When ordered Mg7Al0.5Ga0.5 in Amm2 (sheared by +1.5% between the [100] and [001] axes) is calculated with CHGNet 0.3.0 (machine-learned potential), the elastic strain energy is 0.137 meV/atom and the tangential stress is 0.133 GPa.

We ran r²SCAN on In4PO4I in C2/m (uniaxially strained by +1% along [100]) and found that its elastic strain energy is 0.344 meV/atom and its uniaxial stress σ (positive in tension) is 0.606 GPa.

We ran SCAN on NbTaCN in P-6 and found that its electronic density of states near the Fermi level (within about 0.4 eV) is 0.366 states/eV per atom.

When Y2PF3 in Cmmm (at 2 GPa) is calculated with PET-MAD-S 1.6 (machine-learned potential), the frequency of the lowest Γ-point optical mode (negative values denote imaginary frequencies) is -37.94 cm⁻¹.

We ran r²SCAN on ordered Sc0.5Al0.5BN2 in P3m1 and found that its cell volume per atom is 9 Å3/atom.

When NiRu3Si4 in R3 is calculated with GGA-PBEsol, the electronic density of states near the Fermi level (within about 0.2 eV) is 0.657 states/eV per atom.

When NiCo2 in P4/nmm is calculated with EAM (force field), the arithmetic mean of the Voigt and Reuss shear moduli is 68.68 GPa, the polycrystalline Young's modulus (Hill) is 182.6 GPa, the ν_H is 0.329, the speed of sound (longitudinal, polycrystalline) is 5.527 km s⁻¹, the polycrystalline shear wave velocity is 2.790 km s⁻¹ and the Debye temperature Θ_D from the average sound velocity is 417.8 K.

When tetragonal perovskite TiBaO3 (uniaxial ε_[001] = -4.5%, ε_⊥ = 0) is calculated with GGA-PBE (remark: doubtful), the minimum first-shell coordination distance d_min of O is 1.854 Å.

We ran GGA-PBEsol on RhCuAl in P3m1 and found that its electronic density of states near the Fermi level (within about 0.2 eV) is 0.464 states/eV per atom and its average Fermi velocity is 5.431 10⁵ m/s.

We ran MACE-MPA-0 (machine-learned potential) on ordered Ba0.5Sr0.5ZrO3 in Cmcm (-1.6% (001) biaxial strain) and found that its elastic strain energy is 6.632 meV/atom and its half-trace of the in-plane stress tensor (compression negative) is -4.487 GPa.

When ordered PbS0.375Se0.625 in C2/m is calculated with GGA-PBE (remark: doubtful), the m_e* is 0.14 m_e.

When NbFePb2O6 in P4/mmm (uniaxially strained by +0.8% along [001]) is calculated with GGA-PBEsol, the electronic density of states near the Fermi level (within about 0.2 eV) is 0.317 states/eV per atom, the DOS spin polarization near E_F is -46.35 %, the maximum atom-resolved spin moment is 3.033 μ_B, the elastic strain energy is 0.311 meV/atom and the uniaxial stress σ (positive in tension) is 0.760 GPa. Measurements on unstrained PbFe0.5Nb0.5O3 (alloy, rhombohedral perovskite, R3) find an ordered moment of 0.8 μB (polycrystal, for Fe, 77 K, neutron diffraction).

We ran rVV10 on ordered Hf0.5Zr0.5O2 in Pc (16 GPa) and found that its m_e* is 0.90 m_e.

We ran PET-MAD-S 1.6 (machine-learned potential) on AlGa2PAs2 in P3m1 and found that its elastic modulus C44 is 37.58 GPa, its ν_H is 0.245, its empirical Vickers hardness estimate is 6.414 GPa, its speed of sound (longitudinal, polycrystalline) is 5.368 km s⁻¹, its polycrystalline shear wave velocity is 3.118 km s⁻¹ and its Debye temperature Θ_D from the average sound velocity is 367.6 K.

We ran GGA-PBE on NiPtCo2Fe4 in C2/m (-1% (001) biaxial strain) and found that its cell volume per atom is 12 Å3/atom.

We ran r²SCAN+D3(BJ) on ZnSn2CuO4 in P4/nmm (fixed CdSn2ZnO4 cell) (remark: doubtful) and found that its electronic density of states near the Fermi level (within about 0.4 eV) is 0.206 states/eV per atom, its DOS spin polarization near E_F is -14.11 % and its maximum atom-resolved spin moment is 0.219 μ_B.